First-principles data

At the PBEsol on HSE06 geometries level, a substitutional S impurity at the O site (S_{O}) in baddeleyite (ZrO2) (charge +1, spin 1/2, on the O site with 3 Zr at a mean 2.09 Å, about C1 symmetry, nucleus: Zr with 6 O at 2.07 to 2.20 Å and 1 S at 2.47 Å, 2.47 Å from the atom with the most spin) (remark: this charge is never the stable one; the isotropic part lacks core polarization) shows a ⁹¹Zr anisotropic hyperfine coupling constant b (A∥ = a + 2b) of 0.43 MHz. At the r2SCAN on HSE06 geometries level, the La-Ga pair (La_{Hf}–Ga_{Hf}) in HfZrO4 in Pc, #7 (polar orthorhombic phase, Hf and Zr in alternate (001) planes, charge -1, spin 1/2, about C1 symmetry, nucleus: Zr with 7 O at 2.05 to 2.32 Å, 2.15 Å from the atom with the most spin) (remark: this charge is never the stable one; the isotropic part lacks core polarization; in a test radical the isotropic part was over 25% off the all-electron value) shows a ⁹¹Zr anisotropic hyperfine coupling constant b (A∥ = a + 2b) of -4.03 MHz.